The band of the torsion of OH bonded to Si (mixed with the motion of the slab's own bonds; skeletal bend at Si bonded to four O; one mode per cell) at the reacting site after the step O-H* + SiMe3(NEt2) → O-SiMe2(NEt2)* + CH4 on a-SiO$_{2}$ surface at a coverage of 4.1 OH/nm² (cell area 1.5 nm²) was studied in r2SCAN+rVV10 (remark: not checked against measurements; one small patch, and a learned potential made the glass; the product may have lower forms; less sure, as it couples to atoms that were held), where its infrared intensity (per cell, field normal to the surface) equals 0.0 km/mol.